Calculated properties

compound, symmetry, system, functional, remark, result, experimental value
La2MgMnO6, R-3, -, hybrid DFT (HSE06), -, calculated minimum direct energy gap 4.31 eV; crystallographic density D_x 6.51 g/cm3; energy relative to the most stable decomposition products -62 meV/atom, -
LiCrS2, P-3m1, -, DFT (r2SCAN), -, calculated band gap 1.84 eV, -
HP-Bi2O3, P31c, (10-10) surface, r²SCAN+rVV10, -, surface energy γ 0.60 J m-2, -
MgTi4N5, Immm, -, DFT (r2SCAN), -, G 201 GPa; Young's modulus 482 GPa, -
TiTaC2, R-3m, -, the RPA on formation and cohesion (on r²SCAN's orbitals), -, RPA cohesive energy 7.60 eV/atom, -
Li2InAlTe4, I-4, -, r²SCAN+rVV10, -, G 13 GPa; Young's modulus 34 GPa, -
Ga2GeS, I-42d, -, hybrid DFT (HSE06), -, calculated minimum direct energy gap 1.57 eV, -
Co3Al2Sn2, Immm, -, DFT (r2SCAN), -, largest atomic magnetic moment 0.86 Bohr magnetons; volume magnetization μ_0M 0.17 T; spin polarization ratio at the Fermi energy (absolute value) 2 %; FM stabilisation energy against the most favourable competing order 12 meV per magnetic atom, -
(311) Hf2NbAl surface, Fm-3m, -, DFT (r2SCAN), perhaps lowered by a distortion, surface energy γ 2.09 J m-2, -
β-bismuth iron oxide, Pnma, -, r²SCAN+U, -, crystallographic density D_x 8.64 g/cm3; energy relative to the most stable decomposition products 23 meV/atom, "BiFeO3 (rhombohedral R3c): density = 8.33 g/cm³ (powder, X-ray density, XRD Rietveld)"
Fe6CoGe, R-3m, -, "r²SCAN with spin-orbit coupling, self-consistent", -, MCA constant K from self-consistent r2SCAN calculations 0.72 MJ/m³; self-consistent r2SCAN magnetic anisotropy energy per magnetic atom 0.061 meV, -
anti-Ruddlesden–Popper Ca4As2O, I4/mmm, -, hybrid DFT (HSE06), -, calculated minimum direct energy gap 2.19 eV, -
LiCaNiH6, F-43m, -, DFT (r2SCAN), -, first-stage gravimetric H2 release capacity 0.90 %, -
Tl2HgSnTe4, I-42m, -, r²SCAN+rVV10, -, crystallographic density D_x 7.90 g/cm3; energy relative to the most stable decomposition products -17 meV/atom; crystal binding energy relative to isolated atoms 2.66 eV/atom, -
Zn2SiTe4, I-4, -, r²SCAN+rVV10, -, G 24 GPa; Young's modulus 59 GPa, -
Ba3Ir4Ga4, I-43m, -, DFT (r2SCAN), -, formation energy from the elements -0.55 eV/atom, -
AgGaMo2O8, C2/c, -, DFT (r2SCAN), -, calculated band gap 1.54 eV, -
CdAsP, I2_12_12_1, -, DFT (r2SCAN), -, formation energy from the elements -0.15 eV/atom, -
Hg3Se2F2, I213, -, derived from G0W0@HSE06, -, G₀W₀ quasiparticle gap opening relative to HSE06 0.61 eV, -
magnesium thioaluminate (MgAl2S4), R-3m, -, r²SCAN+rVV10, -, formation energy from the elements -1.38 eV/atom, -
Zr3TaC4, Pm-3m, -, "PBEsol+DMFT at 600 K with a fixed double counting, paramagnetic", -, "PM-state E_gap (DMFT) 0.0 eV; m*/m_band (DMFT) 1.00; linear specific-heat coefficient γ (DMFT, per f.u.) 4.1 mJ/(mol K²); DMFT instantaneous local magnetic moment 1.608 Bohr magnetons; long-time local moment from DMFT 0.00 Bohr magnetons", -
Ni3Cu2Ga, Cmmm, -, DFT (r2SCAN), -, G 65 GPa; Young's modulus 176 GPa, -
half-Heusler LiCaP, -, -, DFT (r2SCAN), -, G 21 GPa; Young's modulus 54 GPa, -
(110) Ti4Ni4Ge7 surface, I4/mmm, no spin, DFT (PBEsol), -, surface energy γ 1.68 J m-2, -